Computed values

* low-density amorphous structure of InGaZnO₄ at 4.75 grams per cubic centimetre, Ga atom (bonded to 4 O; 2.78 Å from the defect) at interstitial H (charge -1; as H on metal; nearest metals In at 1.8 Å, Ga at 2.8 Å, In at 3.1 Å, In at 3.1 Å and Zn at 3.2 Å): LAK on r2SCAN geometries (remark: such values missed their lab check; a learned potential made the glass; usually not the lowest form at this charge) quadrupole interaction constant C_Q of the ⁷¹Ga nucleus 6.0 MHz
* atomic H adsorbed on Ru(0001) precovered with 11.8 O per nm², 1.02 nm² cell: RPBE//rev-vdW-DF2 (remark: the same calculation in rev-vdW-DF2 missed its lab check on clean surfaces) formation energy relative to H₂(g) 0.02 eV, change in adsorption energy relative to the clean surface (positive = weaker binding) 0.49 eV
* SiClCH₃/NiSi₂(111) (Si-terminated): r2SCAN+rVV10//rev-vdW-DF2 (remark: the same calculation in rev-vdW-DF2 missed its lab check) formation energy referenced to gas-phase CH₄, SiH₄, HCl and H₂ -0.93 eV
* clean Co(0001) surface, reaction Ru(tmm)(CO)3 → C7H5O3Ru* + H* (by C-H scission; Ru(tmm)(CO)3 = tricarbonyl(trimethylenemethane)ruthenium) at a full inhibitor layer of ethanol (bound by EtOH → C2H5O* + ½ H2; 5.4 per nm²), less one molecule per cell,, 1.47 nm² surface unit cell: r2SCAN+rVV10 (remark: the inhibitors move aside, over an unknown barrier; the reference layer relaxed to a lower form) TS bond length of the reacting C–H pair 1.72 Å, TS bond length of the reacting H–Co pair 1.52 Å, TS bond length of the reacting C–Co pair 2.10 Å
* Si(111) with one H on each top Si atom, etch step (*Si)3SiH + NH3(g) → (*Si)2SiH(NH2) + *SiH (NH3 breaking the Si-Si back bond), surface unit cell of 1.15 nm²: r2SCAN+rVV10 interatomic Si-N distance in the activated complex (bond made by the reaction) 1.81 Å, interatomic Si-H distance in the activated complex (bond made by the reaction) 1.73 Å, N-H separation at the saddle point (bond broken in the reaction) 1.31 Å, r‡(Si-Si), bond cleaved in the reaction 3.37 Å, lower bound on the imaginary-mode wavenumber of the transition state 990 1/cm
* gaseous PtI2, name: platinum diiodide: ωB97M-V//ωB97X-D3(BJ) Pt 5d weight in the hole orbital created by vertical ionization 59 %, Pt 6s weight in the hole orbital created by vertical ionization 29 %, I 5p weight in the hole orbital created by vertical ionization 11 %, hole-orbital RMS radius (vertical ionisation) 1.4 Å
* titanium(III) nitride (TiN) in #225, freestanding [111]-oriented nanowire, 0.48 nm in diameter,, modeled as a periodic Ti₇N₇ cell of 14 atoms: RPBE on rescaled r2SCAN geometries largest atomic moment, m_max 0.17 μ_B, minimum local magnetic moment (negative if antiparallel to the largest) -0.12 μ_B, sum of local magnetic moments per 14-atom cell 0.20 μ_B
* rutile germanium(IV) oxide, vacancy on the Ge sublattice, spin-1/2 center with charge -3 and roughly C1 symmetry: r2SCAN on HSE06 geometries total germanium spin population -0.03 electrons, total oxygen spin population 1.02 electrons
* gas-phase reaction MnCp(CO)2(thf) → MnCp(CO)2 + THF, thf: tetrahydrofuran: PBE0-D3(BJ) (remark: this method missed its lab check; a ground state's spin is unsure) bond dissociation enthalpy, ΔH_298 61.9 kJ/mol, ΔS of reaction at T = 298 K and p = 1 bar 196 J/(mol K)
* rs-GaN with 8.33 cation% Y, fully relaxed Ga₄₄Y₄N₄₈ supercell, one special quasi-random structure: r2SCAN (remark: not checked against measurements) a 4.292 Å
* V_O with 2 N substituting for 2 adjacent O, near the amorphous Al₂O₃/amorphous In₃GaZn₂O₈ interface, a-In₃GaZn₂O₈ side of interface 1, d = 0.4 Å: r2SCAN (remark: one site in one model; the glass itself may hold the carrier; includes a wider rearrangement of the stack; an unsure charge correction; the same calculation in HSE06 missed its lab check) +4/+1 trap level above the valence band edge of amorphous In₃GaZn₂O₈ 0.73 eV
* organosilicate glass (SiCOH) with one methyl group to each Si (modelled as Si22C22O33H66), one H2 molecule, at one cell's lowest site, centred 2.39 Å from the nearest atom of the undisturbed glass, closest contact H to H 2.47 Å: r2SCAN on r2SCAN+rVV10 geometries (remark: not checked against measurements; the glass is a bond-switching model) solution energy (relative to the free gas, negative if bound) -0.03 eV
* amorphous In-Ga-Zn-O (In:Ga:Zn = 5:1:3), In atom (bonded to 5 O; 3.58 Å from the defect) at an O vacancy holding two H (charge 0; as two H on metals; the missing O was bonded to 3 In and 1 Zn; nearest metals In at 1.9 Å, In at 2.5 Å, In at 2.5 Å, Zn at 2.6 Å and In at 3.6 Å): HSE06 on r2SCAN geometries (remark: such values missed their lab check, which had only other elements; a learned potential made the glass) ¹¹⁵In C_Q -196 MHz
* isolated slab with 8 metal-atom layers built from bulk P42/nmc ZrO₂ in the (100) orientation, Miller indices referred to a 3.6 × 3.6 × 5.2 Å cell, 1 HF adsorbed per 37 Å² surface cell on each side: r2SCAN on r2SCAN+rVV10 geometries (remark: not checked against measurements) surface energy σ (mean of both faces, relative to the crystal and free HF at 0 K) 0.46 J m⁻², energy measured from the monoclinic (P21/c) bulk and a reservoir of free HF at 0 K 214.1 meV per cation, ΔE_bulk of the parent phase relative to the m-phase (P21/c) 79.8 meV per cation
* substitutional Cl on the O site in amorphous In-Ga-O (In:Ga = 2:1), at an O position whose bonds to In were 2.08, 2.14, 2.15 and 2.40 Å long before the defect was created: DD-PBE0 (remark: a learned potential made the glass; not checked against measurements; one site in one model; includes a lasting rearrangement of the glass) (+/−) thermodynamic transition level below the conduction band edge -0.47 eV
* H-free amorphous silicon oxycarbide with 9 at.% C (Si₄₂C₁₀O₆₄ model), one N2 molecule, guest in the most stable position of one cell, its centre 3.27 Å from the nearest atom of the empty glass, nearest guest–host pair N–O at 3.07 Å: r2SCAN on r2SCAN+rVV10 geometries (remark: not checked against measurements; the glass is a bond-switching model; for the intact gas, which may also react with the glass) solution energy (relative to the free gas, negative if bound) -0.07 eV